Simulation summary

Sn2SbAs3 (space group I4/mmm, #139) by r²SCAN+rVV10 => V/N 23.7 Å³ per atom